amorphous SiO2 film surface with an areal OH density of 4.1/nm², reaction O-H* + Hf(NMe2)4 → O-Hf(NMe2)3* + HNMe2 (Hf(NMe2)4 = tetrakis(dimethylamido)hafnium) at a full inhibitor layer of (dimethylamino)dimethyl(octyl)silane (bound by SiMe2(nOct)(NMe2) + H* → SiC10H23* + C2H7N; 2.8 per nm²), 1.45 nm² cell by r2SCAN+rVV10 (remark: an unconfirmed saddle; one patch of a glass that a learned potential made; the slab has a lower form) -> H–N distance between the reacting atoms in the transition state 1.02 angstrom, Hf–O distance between the reacting atoms in the transition state 2.68 angstrom, O–H distance between the reacting atoms in the transition state 2.13 angstrom, Hf–N distance between the reacting atoms in the transition state 2.27 angstrom
amorphous HfO2 film surface with an areal OH density of 6.7/nm², reaction O-H* + Hf(NMe2)4 → O-Hf(NMe2)3* + HNMe2 (Hf(NMe2)4 = tetrakis(dimethylamido)hafnium) at a full inhibitor layer of 1-octanethiol (bound by OctSH + OH* → C8H17S* + H2O; 4.2 per nm²), less one molecule per cell,, 1.19 nm² cell by r2SCAN+rVV10 (remark: an unconfirmed saddle; one patch of a glass that a learned potential made) -> H–N distance between the reacting atoms in the transition state 1.43 angstrom, Hf–O distance between the reacting atoms in the transition state 4.04 angstrom, O–H distance between the reacting atoms in the transition state 1.11 angstrom, Hf–N distance between the reacting atoms in the transition state 2.18 angstrom